Calculated properties

## P4₂/mnm SnO₂(100) with a P6₃/mmc Cd(0001) overlayer
r²SCAN+rVV10 results
remark: this method failed a lab check: work of separation
work of separation: 0.794 J/m²

## Zn₄Se₃S (#215), (1 0 0) surface plane
r²SCAN results
surface energy: 0.63 J/m²